Computed values

PBEsol on HSE06 geometries predicts that the V_Al–V_N pair in wurtzite AlN (space group P63mc, hexagonal) (charge +1, spin 1/2, about C1 symmetry, nucleus: N with 4 Al at 1.88 to 1.90 Å, 2.91 Å from the atom with the most spin, the higher in isotropic coupling's size of 2 such) has a ¹⁴N isotropic hyperfine coupling constant of 2.60 MHz, a ¹⁴N dipolar HFCC A_dip (A∥ = A_iso + 2A_dip) of 1.94 MHz, a quadrupolar coupling constant C_Q for nitrogen-14 of 0.08 MHz and a ∫(ρ↑ − ρ↓) dV over the atom's Voronoi cell of 0.036 electrons.